| crystal | theory | remark | hop frequency per pathway along the bottom of the step at 25 °C [s⁻¹] | hop frequency per pathway along the bottom of the step at 100 °C [s⁻¹] | hop frequency per pathway along the bottom of the step at 250 °C [s⁻¹] | hop frequency per pathway along the bottom of the step at 400 °C [s⁻¹] |
|---|---|---|---|---|---|---|
| single Mo adatom at a close-packed step on Mo(110) with Ag in every other edge site | transition-state theory on PBEsol with r2SCAN+rVV10's prefactor | the same calculation in r2SCAN+rVV10 missed its lab check on barriers; the adatom is metastable, as it's lower once it enters or rearranges the surface; the added element's arrangement is assumed | 0.0051 | 4.3 | 9600 | 680000 |
| single Ru adatom at a B step (with a triangular microfacet) of Ru(0001), with Ag in every third edge site | transition-state theory on RPBE with PBEsol's prefactor | the same calculation in r2SCAN+rVV10 missed its lab check on barriers; the adatom is metastable, as it's lower once it enters or rearranges the surface; functionals disagree on its spin; the added element's arrangement is assumed | 0.0016 | 1.7 | 4800 | 390000 |
| Rh/Rh(111), single adatom at an A-type step with alternating Rh and Sb edge atoms | transition-state theory on PBEsol | the same calculation in r2SCAN+rVV10 missed its lab check on barriers; the adatom is metastable, as it's lower once it enters or rearranges the surface; the added element's arrangement is assumed | 19 | 3600 | 1.4e+06 | 3.9e+07 |
| a single Mo adatom at a B step (with a triangular microfacet) of Ir(111) | transition-state theory on r2SCAN+rVV10 | this method missed its lab check on barriers; the program warned about an electronic state | 0.039 | 21 | 28000 | 1.5e+06 |
| adsorbed Ir monomer at a type-B step (triangular microfacet) on Cu(111) | transition-state theory on PBEsol with r2SCAN+rVV10's prefactor | the same calculation in r2SCAN+rVV10 missed its lab check on barriers; the adatom is metastable, as it's lower once it enters or rearranges the surface | 1000 | 76000 | 1e+07 | 1.5e+08 |
| Al adatom at a close-packed step edge on Al(100) | transition-state theory on PBEsol with r2SCAN+rVV10's prefactor | the same calculation in r2SCAN+rVV10 missed its lab check on barriers | 1.3e+08 | 1.1e+09 | 1.3e+10 | 5e+10 |
| adsorbed Co monomer at a type-B step (triangular microfacet) on Pt(111) | transition-state theory on r2SCAN+rVV10 with PBEsol's prefactor | this method missed its lab check on barriers; the slab's magnetism may be an artefact | 1.3e+06 | 2.1e+07 | 5.3e+08 | 3.1e+09 |